Computed values

When Ti_Fe in awaruite (FeNi3) (with 25% titanium) is calculated with WC, the density of states within about 0.4 eV of the Fermi energy is 0.823 states/eV per atom, the spin polarisation near the Fermi level is -42.25 %, the net spin magnetic moment per cell is 14.32 Bohr magnetons and the maximum site-projected spin moment is 2.909 Bohr magnetons.
When Nb substituting for Hf in ScHfTe4 [P2/m] (1 in 4) is calculated with r²SCAN+SOC (remark: doubtful: it includes the strain energy of another functional's geometry), the substitution energy E_sub is 1.36 eV.
We ran HSE06 on GaPt3 [I4/mcm, tetragonal] and found that its density of states within about 0.2 eV of the Fermi energy is 0.421 states/eV per atom.
We ran PBEsol on Mg3BePo4 [P-43m] and found that its hole conductivity effective mass (directional harmonic mean) is 0.216 m0, its VRH shear modulus G is 12.56 GPa, its isotropic Young's modulus in the Voigt–Reuss–Hill (VRH) scheme is 33.69 GPa, its highest Γ-point phonon frequency of the simulation cell is 382.0 1/cm, its E_mix (ref. BePo and MgPo, both F-43m) is 31.36 meV per atom and its Poisson's ratio (Hill) is 0.341.
We ran HSE06 on neutral Sn_Se (next to 6 Pb) in Pb3Se2SnTe2 [R3m, rhombohedral] (32 atoms per supercell, pure elements as reference) (remark: doubtful: it includes the strain energy of another functional's geometry) and found that its formation energy is 2.92 eV.
We ran HSE06 on Hg2MgSe3 [Imm2, orthorhombic] and found that its lattice parameter along the a axis is 4.333 Å, its length of lattice vector b is 12.93 Å, its unit-cell edge length c is 6.076 Å, its volumetric mass density is 6.460 g/cc, its nearest-neighbor distance averaged over all atoms is 2.612 Å and its minimum distance between any two atoms is 2.583 Å.
We ran r2SCAN on Hf4AuSnN2 [P-6m2] and found that its lattice parameter along the a axis is 3.258 Å and its unit-cell edge length c is 14.12 Å.
When Te_S (next to 1 Ag and 3 In) in silver indium sulfide (AgInS2) [Pmn21, orthorhombic] (substitution level 1/16) is calculated with optPBE-vdW, the density of states within about 0.4 eV of the Fermi energy is 0.068 states/eV per atom.
When Pd_Pt (next to 8 Pt and 4 Y) in MnPt6Y [P4/mmm, tetragonal] (substitution level 1/24) is calculated with BEEF-vdW, the density of states within about 0.4 eV of the Fermi energy is 0.748 states/eV per atom, the spin polarisation near the Fermi level is 9.40 %, the net spin magnetic moment per cell is 17.31 Bohr magnetons and the maximum site-projected spin moment is 3.886 Bohr magnetons.
We ran HSE06 on the (100) surface of Na3AuO2 [P42/mnm] (14.5 Å film) and found that its CBM depth below vacuum is 1.75 eV.
We ran HSE03 on Fe5NiPd3Pt (110) [P4mm, tetragonal] (3.7 Å thick film) and found that its vacuum work function is 4.53 eV.
When ZrTa2C3 [C2/c] is calculated with PBEsol, the density of states within about 0.4 eV of the Fermi energy is 0.287 states/eV per atom.
When Ni2P2Sr [I4/mmm, tetragonal] is calculated with PBEsol, the average volume per atom is 15.9 Å3/atom.
We ran r2SCAN on Bi substituting for Sn (5-fold site) in LaNiAuSn2 [Cmme] (1 in 12) and found that its substitution energy E_sub is 0.40 eV.
We ran PBEsol on neutral V_Ge in iron digermanide (FeGe2) [P42/mnm, tetragonal] (24 atoms per supercell) and found that its mean radial shift ⟨Δr⟩ of the defect's first neighbours (negative if inward) is -0.067 Å and its largest atomic shift in the host crystal is 0.141 Å.
We ran PBEsol on neutral V_Mg (next to 6 Mg, 4 Pt and 2 Zr) in Mg3Pt2Zr [Pmc21, orthorhombic] (24 atoms per supercell, pure elements as reference) and found that its formation energy is 1.46 eV.
When Pt2YZn [P4/mmm, tetragonal] is calculated with HSE06, the density of states within about 0.4 eV of the Fermi energy is 0.191 states/eV per atom.
When Mn_Fe (next to 4 Co and 4 Fe) in CoFe2Ge [F-43m, cubic] (substitution level 1/16) is calculated with PBEsol, the substitution energy E_sub is -0.03 eV.
When Fe substituting for Mo in MoN [P3m1] (1 in 18) is calculated with r2SCAN, the lattice parameter along the a axis is 2.859 Å, the unit-cell edge length c is 2.833 Å, the average bond length at the dopant site (6 nearest neighbors) is 2.206 Å and the volume change per atom is -0.493 %.
When neutral Fe_Al in Al3Fe5 [Im-3m, cubic] (Al-rich limit, 32-atom supercell) is calculated with r2SCAN, the formation energy is 0.15 eV.
When Au2In [Cmc21, orthorhombic] is calculated with PBEsol, the min. optical phonon freq. at Γ (imag. as negative) is 38.42 1/cm.
We ran PBEsol on the (010) surface of Bi2SSe2 [Pnma] (4.1 Å film) and found that its CBM depth below vacuum is 4.57 eV.
We ran LDA on Pt2Ag [P21/m] (remark: doubtful: it includes the strain energy of another functional's geometry) and found that its heat of formation is 0.02 eV per atom.
When Bi2GaHf3Zr3 [P-62m, hexagonal] is calculated with r2SCAN, the lattice parameter along the a axis is 7.631 Å and the unit-cell edge length c is 3.987 Å.
When neutral V_Mg (next to 3 In, 1 Ir, 4 Mg and 3 Pd) in In2IrMg4Pd [P-6m2, hexagonal] (32 atoms per supercell) is calculated with PBEsol, the density of states within about 0.4 eV of the Fermi energy is 0.440 states/eV per atom.
We ran HSE06 on Fe4Ge6Hf (001) [I-42m, tetragonal] (4.3 Å thick film) and found that its net magnetization is 1.14 μB/atom.
We ran HSE06 on neutral B_i in BaGa2Ni2 [I4/mmm, tetragonal] (25 atoms per supercell) and found that its density of states within about 0.4 eV of the Fermi energy is 0.461 states/eV per atom.
We ran PBEsol on neutral Pd_La (6-fold site) in BLaPd4 [P6/mmm, hexagonal] (36 atoms per supercell) and found that its density of states within about 0.4 eV of the Fermi energy is 0.377 states/eV per atom.
We ran optB88-vdW on the (0001) surface of IrRh3Cu3 [P63/m] (10.8 Å film) and found that its density of states within about 0.2 eV of the Fermi energy is 1.144 states/eV per atom.
When Pb_In in InSbSn [P3m1, trigonal] (substitution level 1/9) is calculated with OFR2 (remark: doubtful), the density of states within about 0.4 eV of the Fermi energy is 0.498 states/eV per atom.
When Cd substituting for Si (site 3 of 4) in 8H-SiC [P63mc] (3.12% Cd) is calculated with HSE06 (remark: doubtful), the net spin magnetic moment per cell is 0.500 Bohr magnetons and the maximum site-projected spin moment is 0.087 Bohr magnetons.
We ran PET-OMAD-S (machine-learned potential) on HfN6Y5 [C2/m, monoclinic] (remark: without LO-TO splitting) and found that its highest phonon wavenumber at q = 0 (without LO–TO splitting) is 582 1/cm.